Computed values

crystal; space group; functional; share of Tl s in the valence edge [%]
Li₄TlBr₅; I4/m; r2SCAN+rVV10; 38